Crystal  Space group  System  experiment  Theory  Result
FeSi$_{2}$  P4/mmm  scandium atom occupying an iron lattice site (ScFe), 25% Sc  -  GGA-PBEsol  lattice parameter a 2.835 Å; lattice parameter c 5.190 Å; mean dopant-site bond length (CN = 8) 2.577 Å; per-atom volume change ΔV/V$_{0}$ 14.09 %
S  C222$_{1}$  -  S (rhombic α, Fddd): density = 2.07 g/cm³ (293 K)  rev-vdW-DF2  lattice parameter a 5.156 Å; cell length b 8.182 Å; lattice parameter c 4.574 Å; D$_{calc}$ 2.207 g/cm³; ⟨d$_{NN}$⟩ 1.970 Å; mean bond length at the S site for 2-fold coordination 2.110 Å
NiTi$_{3}$Ge$_{2}$Si$_{2}$  Pm  manganese atom occupying a nickel lattice site (MnNi), 1 in 4  -  r2SCAN meta-GGA  lattice parameter a 4.939 Å; cell length b 3.670 Å; lattice parameter c 6.910 Å; mean dopant-site bond length (CN = 6) 2.567 Å; per-atom volume change ΔV/V$_{0}$ -0.098 %
La3AlO  Pm-3m  N substituting for O, 1 in 8  -  r2SCAN meta-GGA  lattice parameter a 5.044 Å; mean dopant-site bond length (CN = 6) 2.500 Å; per-atom volume change ΔV/V$_{0}$ 0.484 %